Hf4 Ru5 Si1 (R-3m, rhombohedral); a learned potential, Reuss's bound at 300 K, on a structure that the potential relaxed and DFT didn't; MLIP-predicted bulk modulus (Reuss average) at room temperature 212.9 GPa
Co6 Fe4 Mn1 Si1 (Immm, orthorhombic); a learned potential, Reuss's bound at 300 K, on a structure that the potential relaxed and DFT didn't; MLIP-predicted bulk modulus (Reuss average) at room temperature 186.6 GPa
Cd9 Se2 Te7 (P-4m2, tetragonal); a learned potential, Reuss's bound at 300 K, on a structure that the potential relaxed and DFT didn't; MLIP-predicted bulk modulus (Reuss average) at room temperature 37.8 GPa
Ir2 Ru3 Si4 Zn1 (C2/m, monoclinic); a learned potential, Reuss's bound at 300 K, on a structure that the potential relaxed and DFT didn't; MLIP-predicted bulk modulus (Reuss average) at room temperature 258.8 GPa
SrZr4N5 (C2/m); a learned potential, Reuss's bound at 300 K, on a structure that the potential relaxed and DFT didn't; MLIP-predicted bulk modulus (Reuss average) at room temperature 206.9 GPa